| formula | symmetry | case | method | result |
|---|---|---|---|---|
| Sb3Se4 | R-3m | - | HSE06+D3(BJ) | density of states within about 0.4 eV of the Fermi level 0.333 states/eV per atom |
| Zn3Hg2S4Se | I-4m2 | (100) surface, thickness t = 3.9 Å | HSE06 | mean distance to the nearest neighbour 2.323 Å; distance between the film's outermost nuclei 2.604 Å; shortest distance between two atoms 2.255 Å |
| Hg3Cd2S2Te3 | R3m | (11-20) surface, thickness t = 6.6 Å | SevenNet-0 (machine-learned potential) | surface energy 0.1 J/m2 |
| ZnCuAgSiTe4 | I-4 | substitutional B impurity at the Si site, 1 in every 4 substituted | HSE06 | calculated widest gap near the Fermi level 0.926 eV; calculated gap between filled and empty levels 0.000 eV |